First-principles data

crystal, symmetry, case, functional, remark, E_f [eV per atom], observed
ScTaFe2, "Fm-3m, no. 225", -, SevenNet-l3i5 (machine-learned potential), -, -0.25, -
Ga2Al4PAs5, "P3m1, no. 156", -, PET-OMat-S (machine-learned potential), -, -0.45, -
Au3TaS2Te2, "Cmm2, no. 35", -, SCAN, -, -0.38, -
Sr2ZrTiO6, "Fm-3m, no. 225", -, LAK, -, -3.56, -
ilmenite-type LiTaO3, R-3, -, DFT-PBEsol, -, -2.72, "LiTaO3 (hexagonal, R3c): formation enthalpy = -1419.2 kJ/mol (298 K)"
CaMn2Se4, "Fd-3m, no. 227", -, DFT (r2SCAN), doubtful: it includes the strain energy of another functional's geometry, -1.04, -
WTiS2Te2, "P3m1, no. 156", -, rVV10, doubtful: it includes the strain energy of another functional's geometry, -0.60, -
CoBi2GeO6, "R3, no. 146", -, DFT-PBE, doubtful: it includes the strain energy of another functional's geometry, -1.12, -
Sn4PtSe10, "P-3m1, no. 164", -, r2SCAN+rVV10, -, -0.44, -
CdHgTe2, "R3m, no. 160", -, PET-OMAD-S (machine-learned potential), -, -0.25, -
indium disilicate, "C2/m, no. 12", -, DFT-PBE, -, -2.25, -
InGa2Al3N6, "Cm, no. 8", -, PET-OMat-S (machine-learned potential), -, -0.85, -
HfZrCSe, "R3m, no. 160", -, DFT-PBEsol, -, -1.22, -
HfMo2CN2, P-3m1, -, MACE-MPA-0 (machine-learned potential), -, -0.74, -
Al5As2Sb3, "I-4m2, no. 119", -, WC, doubtful: it includes the strain energy of another functional's geometry, -0.24, -
CdPbO2, "P4mm, no. 99", -, SCAN, doubtful: it includes the strain energy of another functional's geometry, -1.02, -
GaLu3O6, "R3, no. 146", -, LAK, doubtful: it includes the strain energy of another functional's geometry, -3.39, -
HfGeSi2O8, Pm, -, DFT-PBE, doubtful: it includes the strain energy of another functional's geometry, -2.40, -
IrPtSi2, Pmm2, -, DFT-PBE, -, -0.56, -
La2YScO6, Pm, -, DFT-PBE, -, -3.42, -
Zr2WHfSi4, "Pm, no. 6", -, DFT (LDA), -, -0.70, -
Zr3CN2, C2/m, -, PET-OMat-S (machine-learned potential), -, -1.56, -
Y4PO4Cl, "C2/m, no. 12", -, RPBE, doubtful: it includes the strain energy of another functional's geometry, -2.90, -
Gd2IrCo2Ge5, "Ima2, no. 46", -, PBE+U, -, -0.61, -
Ge4SeS3, "Pm, no. 6", -, DFT (r2SCAN), doubtful: it includes the strain energy of another functional's geometry, -0.25, -
GeBi3SbSe7, "P3m1, no. 156", -, r2SCAN+rVV10, -, -0.36, -
SrSnSe2Te, -, sheet, optB86b-vdW, doubtful: it includes the strain energy of another functional's geometry, -0.57, -
AgNbOH3, P-1, -, DFT (r2SCAN), doubtful: it includes the strain energy of another functional's geometry, -0.42, -
RbLaZr2O6, Amm2, -, MACE-MPA-0 (machine-learned potential), -, -3.29, -
SnCuO2, P4mm, -, vdW-DF-C09, doubtful: it relaxed to a cell whose proportions differ from the given one's by over 8%, -1.01, -
CaFeCoP2, I-4m2, -, PET-OMat-S (machine-learned potential), -, -0.87, -
sodium disulfide, "Fm-3m, no. 225", -, DFT (r2SCAN), doubtful: it includes the strain energy of another functional's geometry, -0.42, NaS (P-62m): formation enthalpy = -1.068 eV/atom